zinc-blende beryllium selenide / DFT-HSE06 / calculated smallest direct band-gap energy Eg,dir: 5.34 eV / calculated band gap in the presence of spin-orbit coupling: 3.35 eV [experimental value: smallest direct gap = 5.5 eV (zincblende, direct gap at zone centre), band gap = 4.0 eV]
zinc-blende CdS (F-43m) / an optimally tuned hybrid with spin-orbit coupling / calculated energy gap: 2.63 eV [experimental value: band gap = 2.4 eV (sphalerite)]
Ba2Pt2In (C2/c), neutral barium-site vacancy / DFT-r2SCAN / total magnetic moment difference (cell with one vacancy minus perfect cell): 0.00 μB
K2(N3)Br (P4/mbm) / DFT-HSE06 / formation energy per atom: -0.65 eV atom⁻¹
CeCo3B2 (P6/mmm) / DFT-r2SCAN / shear modulus: 125 GPa / elastic modulus (E): 311 GPa
ordered Zr0.5Ti0.5N(110) surface (P4/mmm) / DFT-r2SCAN (remark: on (110), N next to Zr, H to N) / E_ads(dissociated NH3, adjacent fragments, r2SCAN): -0.27 eV
CoCd12As23 (P1) / r²SCAN+rVV10 / formation energy per atom: -0.07 eV atom⁻¹
PZT 20/80 (Cmm2) / r²SCAN+rVV10 / density ρ: 7.93 g/cc / energy above the convex hull of competing phases: 9 meV atom⁻¹ / cohesive energy per atom: 5.99 eV atom⁻¹
ZrVSi (P4/nmm), no spin / DFT-r2SCAN / density ρ: 5.78 g/cc / cohesive energy per atom: 5.82 eV atom⁻¹ / total DOS at the Fermi energy: 0.424 per eV per atom
ZnFeCrO4 (Imma), (110) surface / r²SCAN+U / VBM depth below vacuum: 5.02 eV
Bi16Ni7MoO48 (C2/m) / r²SCAN+U (remark: the magnetic order is undecided) / maximum atomic magnetic moment μ_max: 1.70 μB / magnetic polarization J: 0.03 T / Fermi-level spin polarization magnitude: 2 % / magnetic energy difference ΔE = E_other − EFM (lowest-energy other order): -8 meV per magnetic atom
Ta3In(221) surface (Pm-3n) / DFT-r2SCAN / workfunction: 4.07 eV
Cu2CdGeSe2S2(110) surface (Pmn21) / DFT-r2SCAN / γ_surf: 0.29 J m⁻²
Mg2NbN3 (C2/c) / DFT-HSE06 / net spin moment: 0.00 μB per atom
Sc5SbTe4 (I4/m) / r²SCAN+rVV10 / density ρ: 5.65 g/cc / energy above the convex hull of competing phases: 53 meV atom⁻¹ / cohesive energy per atom: 4.67 eV atom⁻¹ / total DOS at the Fermi energy: 0.68 per eV per atom
Ba16LaAg8Sc7O32(001) surface (I4/mmm) / DFT-r2SCAN (remark: perhaps lowered by a distortion) / γ_surf: 0.99 J m⁻²